Pd5AuGe [P4/mmm], (100) surface, ending in Pd3Ge over Pd2Au / r2SCAN / work function 4.93 eV
Sc2S3 [Fddd], (010) surface, ending in Sc2S3 over Sc2S3 / r2SCAN / surface energy 0.56 J/m²
Ta1.25Nb0.75O5 [C2/c], random alloy / HSE06 / gaps to the conduction edge at other points (near k = (0.17, 0.44, −0.08)) 4.41 eV / gaps to the conduction edge at other points (zone-boundary point k = (0.5, 0.5, 0)) 4.45 eV / gaps to the conduction edge at other points (near k = (0, 0.56, 0)) 4.47 eV / gaps to the conduction edge at other points (zone-boundary point k = (1, 0, 0)) 4.62 eV
pyrochlore Y2Mn2O7, O hopping between interstitial positions, path: the easiest / HSE06 on a learned potential's paths / migration barrier 1.24 eV
cubic Zr6Ru7Ga16 [No. 225], neutral point defect V_Ga, 32f position, fractional coordinates 0.12, 0.12, 0.12, gallium-rich environment / r2SCAN (remark: ends as Ru on Ga's site beside a vacancy of Ru) / defect formation energy 0.53 eV
EuAg5 [P6/mmm], (10-10) surface, ending in EuAg over Ag / r2SCAN / work function 3.11 eV
orthorhombic V2B3 [No. 63], dilute point defect N_B / r2SCAN (remark: with a chemical potential of -0.4 eV for the replaced atom) / heat of solution from its element 1.26 eV
monoclinic YSbSe3 [No. 11], point defect Y_Sb, Δμ at the growth limit of lowest defect ΔH_f / r2SCAN+rVV10 with HSE06 band edges / formation energy with Fermi level at valence band top (charge 0) 0.07 eV
BiIn2GaS6 [P21/m], (10-1) surface, ending in S (out of InS) over In (out of InS) and S, from the bulk band edges / r2SCAN+rVV10 / electron affinity 4.25 eV
trigonal AgSbTeO6 (10-12) [No. 163], top layer 2 O, then 2 O and SbTe / r2SCAN / outer atoms move out from slab middle (O) -0.08 Å
rhombohedral Cs2LiAl3F12 [No. 166], point defect V_Li / r2SCAN with HSE06 band edges (remark: further charges may be stable) / zero phonon line (electron capture at charge 0) 6.49 eV / relaxation energy (electron capture at charge 0) 2.69 eV / mean phonon energy (electron capture at charge 0) 64 meV / classical barrier to nonradiative capture (electron capture at charge 0) 1.33 eV / emission peak if radiative (electron capture at charge 0) 3.79 eV / emission width at 300 K (electron capture at charge 0) 1.06 eV
defect chalcopyrite CdGa2Se4 (102), top layer CdGa2Se3, then Se, from the bulk band edges / r2SCAN+rVV10 / electron affinity 4.43 eV
bixbyite In2O3 [No. 206], W_In-C_O complex / HSE06 (remark: C_O(+6) may not be converged; a level of C_O–W_In may be missing) / binding energy (positive if they attract) (Fermi level at mid-gap) -3.47 eV
Ta2PtS5 [Cmcm] / r2SCAN+rVV10 / layer spacing in the crystal 6.21 Å / shortest contact between layers 3.54 Å
cristobalite-like GeSe2 [I-42d], Se vacancy, in the growth that favours it most / r2SCAN+rVV10 with HSE06 band edges / formation energy with Fermi level in mid gap 1.06 eV
α-quartz SiO2 [P3221], B on Si's site next to F on O's site / HSE06 (remark: B_Si–F_O(-2) has rearranged away from the named sites) / transition level above valence band (0/-2) 7.24 eV / transition level below conduction band (0/-2) 0.54 eV